Within r²SCAN, the recoil ejection of Cu from the surface of initially clean Cu(111) with 4.6 H atoms added per nm² (kick along the outward normal to the Cu atom, which has 9 Cu-Cu and 2 Cu-H bonds to the surface and lies 0.91 Å below the highest atom, 0.66 nm² cell at 0 K) is found to have a mean length of its Cu-Cu bonds to the surface (before the kick) of 2.55 Å, a mean length of its Cu-H bonds to the surface (before the kick) of 1.74 Å, a Bader charge of the kicked Cu (before the kick) of 0.17 e, a mean Bader charge of the Cu bonded to it (before the kick) of 0.04 e and a mean Bader charge of the H bonded to it (before the kick) of -0.27 e.